Calculated properties

Crystal & Symmetry & Case & Theory & Remark & Result \\
\hline
La2ZrTiGe2 & P-4m2, no. 115 & - & DFT (PBEsol) & - & formation energy -0.66 eV/atom \\
La4GePTe2 & Cmmm & - & DFT (r2SCAN) & - & volume 31.9 Å³/atom \\
MnCoRu4Sb2 & P4/mmm, no. 123 & 2 + 2 superlattice & DFT (r2SCAN) & not the ground state & density of states within about 0.4 eV of the Fermi level 0.578 states/eV per atom; spin polarisation near the Fermi level 49.76 %; largest spin moment on one atom 3.685 μB \\
Ti2Ge & I4/mcm, no. 140 & - & PET-OMat-S (machine-learned potential) & - & formation energy -0.56 eV/atom \\